| formula | symmetry | case | theory | remark | result | measured |
|---|---|---|---|---|---|---|
| orthorhombic Ga₅N₂P₂As | Imm2, #44 | - | DFT (LDA) | doubtful: it includes the strain energy of another functional's geometry | energy of formation -0.33 eV/atom | - |
| rock salt ZnSe | - | under biaxial strain of +1% in the (001) plane | hybrid DFT (HSE06) | - | computed band gap 0.00 eV | unstrained ZnSe (F-43m): band gap 2.67 eV (300 K, direct) |
| orthorhombic ScIn₂Ga₂N₅ | Imm2, #44 | - | DFT (PBEsol) | doubtful | static permittivity 12.7 | - |
| Mo2Ga | I4/mmm | - | DFT (r2SCAN) | - | density 9.480 g/cm³; mean distance to the nearest neighbour 2.687 Å; lattice constant a 3.250 Å; lattice constant c 8.678 Å; mean distance from the Ga site to its 14 nearest neighbours 2.903 Å | - |
| trigonal Ba₃PbZr₂O₉ | P-3m1, #164 | - | MACE-MPA-0 (machine-learned potential) | - | volume 15.7 Å³/atom | - |
| monoclinic TeSe₃O₁₂ | P2, #3 | shear strain of +4.5% between the [001] and [010] directions | DFT (PBEsol) | - | energy relative to the unstrained cell 4.970 meV/atom; shear stress 3.152 GPa | - |
| NaCaAt3 | P63/mmc | - | DFT (r2SCAN) | - | volume 48.6 Å³/atom | - |
| rhombohedral LaNiO₃ | - | - | DFT (LDA) | - | density of states within about 0.4 eV of the Fermi level 0.447 states/eV per atom; largest spin moment on one atom 0.000 μB | - |